Calculated properties

r²SCAN with HSE06 band edges predicts that interstitial Rb (Rb_i) in RbTmO2 (R-3m) (growth conditions giving the lowest defect formation energy) has a formation energy with Fermi level at valence band top (charge +1) of 1.56 eV and a formation energy with Fermi level at valence band top (charge 0) of 6.68 eV.
GW (G₀W₀@r²SCAN) gives BaSmCuS3 (Cmcm) (remark: 4f levels left out) a calculated band gap of 2.38 eV.
r²SCAN+rVV10 with HSE06 band edges gives the ZnSe(111)A/trigonal La2O3(0001) interface a valence offset (film less substrate) of 2.04 eV and a conduction offset (film less substrate) of -0.89 eV.
r²SCAN+U+rVV10 predicts that Cs3TlV2Cl9 (C2/m) has a Neel temperature of 9.4 K.